DFT results

r²SCAN run on Sr2Rh5Bi4 (space group Fmmm) finished: Sr-4d N(EF) per eV per Sr atom = 0.26, Rh-4d N(EF) per eV per Rh atom = 0.58, Bi-6s N(EF) per eV per Bi atom = 0.032, Bi-6p N(EF) per eV per Bi atom = 0.39
r²SCAN run on YbRh2Ge2 (space group I4/mmm) finished: absorptive part of the interband relative permittivity at 0.5 eV = 67, absorptive part of the interband relative permittivity at 0.75 eV = 48, absorptive part of the interband relative permittivity at 1 eV = 32, absorptive part of the interband relative permittivity at 1.25 eV = 25, absorptive part of the interband relative permittivity at 1.5 eV = 17, absorptive part of the interband relative permittivity at 2 eV = 17
r²SCAN run on Y2Rh3Ir2B4 (space group Fmmm) (remark: metallic, and in good metals electrons carry most of the heat) finished: Pugh's ratio B/G = 2.01, speed of sound (longitudinal) = 5.87 km/s, shear wave velocity = 3.21 km/s, mean sound speed = 3.58 km/s, T_Debye = 446 K, minimal lattice thermal conductivity (k_min) = 1.2 W/m-K
r²SCAN run on ordered LaGa0.5Al0.5O3 (space group C2/m) finished: me* along b = 0.65 mₑ, conduction-band effective mass at 13° from the a axis = 0.78 mₑ, effective mass of electrons at an angle of 13° to the normal of the ab plane = 0.86 mₑ